Calculated properties

Crystal & Case & Functional & Remark & avg. Bader charge of surface H$_{2}$O (no cation bonds) [e] \\
\hline
a free-standing (001) film of 6 cation layers cut from α-PbO2-type (Pbcn) GeO2 & indexed on a 4.3 × 5.3 × 4.8 Å cell, 2×1 cell, with 5 H2O taken up on each face per 46 Å² cell & r2SCAN+rVV10 & not checked against measurements & 0.01 \\